Simulation summary

A defect pair of hydrogen at an interstitial site and tantalum incorporated on the hafnium sublattice in hafnium oxide (No. 29) was studied in PBE0 (remark: some electrons of Ta_Hf–H_i(-5) may be the host's own), where its (5−/3−) thermodynamic transition level above the valence band edge equals 5.99 eV.
A tellurium vacancy in zinc telluride was studied in DD-RSH-CAM, where its (0/2+) thermodynamic transition level above the valence band edge equals 1.07 eV and its (0/2+) thermodynamic transition level below the conduction band edge equals 1.73 eV.
A copper-on-mercury antisite in Cu2 Hg1 S4 Si1 (No. 31) was studied in DD-RSH-CAM, where its (1−/0) thermodynamic transition level above the valence band edge equals 0.70 eV and its (1−/0) thermodynamic transition level below the conduction band edge equals 1.44 eV.
Te on Br's site in CsNb4Br11 (Pmma) (site 4j at 0.09 0.5 0.22) was studied in r2SCAN+rVV10 with HSE06 band edges, where its (0/1+) thermodynamic transition level above the valence band edge equals 0.07 eV, its (0/1+) thermodynamic transition level below the conduction band edge equals 1.02 eV, its (1−/0) thermodynamic transition level above the valence band edge equals 0.92 eV and its (1−/0) thermodynamic transition level below the conduction band edge equals 0.18 eV.
Within r2SCAN with HSE06 band edges, sulfur incorporated on the oxygen sublattice in Au1 F1 O1 (No. 148) is found to have a (0/1+) thermodynamic transition level above the valence band edge of 0.26 eV and a (0/1+) thermodynamic transition level below the conduction band edge of 2.97 eV.
Within hybrid DFT (HSE06), a calcium vacancy in calcium selenogallate (No. 70) (8b position, fractional coordinates 0.12, 0.12, 0.62) is found to have a (0/2+) thermodynamic transition level above the valence band edge of 0.65 eV, a (0/2+) thermodynamic transition level below the conduction band edge of 2.38 eV, a (2−/0) thermodynamic transition level above the valence band edge of 0.82 eV and a (2−/0) thermodynamic transition level below the conduction band edge of 2.22 eV.
In on Li's site in Li2In2SiSe6 (Cc) (site 4a at 0.21 0.3 0.67) was studied in hybrid DFT (HSE06) (remark: further charges may be stable), where its (1+/2+) thermodynamic transition level above the valence band edge equals 1.58 eV, its (1+/2+) thermodynamic transition level below the conduction band edge equals 0.87 eV, its (0/1+) thermodynamic transition level above the valence band edge equals 1.63 eV and its (0/1+) thermodynamic transition level below the conduction band edge equals 0.83 eV.
Within r2SCAN with HSE06 band edges, fluorine incorporated on the sulfur sublattice in Nd10 S19 (No. 86) (8g site at (0.05, 0.15, 0.56)) (remark: 4f levels left out) is found to have a (0/1+) thermodynamic transition level above the valence band edge of 1.17 eV and a (0/1+) thermodynamic transition level below the conduction band edge of 0.02 eV.
Fluorine incorporated on the oxygen sublattice in neodymium metaborate (No. 15) (8f site, fractional coordinates 0.2, 0.41, 0.5) was studied in r2SCAN with HSE06 band edges (remark: 4f levels left out), where its (1−/1+) thermodynamic transition level above the valence band edge equals 4.99 eV and its (1−/1+) thermodynamic transition level below the conduction band edge equals 2.39 eV.
Within r2SCAN+rVV10 with HSE06 band edges, iodine incorporated on the tellurium sublattice in barium tritelluride (No. 113) (Wyckoff position 4e at (0.2, 0.7, 0.5)) (remark: further charges may be stable) is found to have a (0/1+) thermodynamic transition level above the valence band edge of 1.04 eV and a (0/1+) thermodynamic transition level below the conduction band edge of 0.45 eV.
Within r2SCAN+rVV10 with HSE06 band edges, lithium incorporated on the cadmium sublattice in ordered Mg0.5Hg0.25Cd0.25Se (No. 121) is found to have a (0/1+) thermodynamic transition level above the valence band edge of 0.31 eV, a (0/1+) thermodynamic transition level below the conduction band edge of 1.67 eV, a (1−/0) thermodynamic transition level above the valence band edge of 0.40 eV and a (1−/0) thermodynamic transition level below the conduction band edge of 1.58 eV.
Within hybrid DFT (HSE06), Mg on Y's site in Y5ScN6 (C2/m) (site 4g at 0 0.34 0) is found to have a (1−/0) thermodynamic transition level above the valence band edge of 0.00 eV and a (1−/0) thermodynamic transition level below the conduction band edge of 1.07 eV.